DFT results

| Formula | Symmetry | Functional | Result |
|---|---|---|---|
| CuMgHgAlTe₄ | I4̄ | r2SCAN with spin-orbit coupling | r2SCAN valence-band split-off energy 0.509 eV; VBM spin splitting (r2SCAN) 0.000 meV; r²SCAN linear spin-splitting constant α_VBM 0.04 eV Å; Rashba contribution to the spin texture at the valence band edge (r2SCAN) 0.00 %; r2SCAN spin splitting at the conduction band minimum 0.000 meV |
| ordered In₀.₃Al₀.₇Sb | C222 | r2SCAN with spin-orbit coupling | r2SCAN valence-band split-off energy 0.674 eV; VBM spin splitting (r2SCAN) 0.000 meV; r²SCAN linear spin-splitting constant α_VBM 0.06 eV Å; Rashba contribution to the spin texture at the valence band edge (r2SCAN) 0.00 %; r2SCAN share of the spin texture along one axis near the VBM 96 % |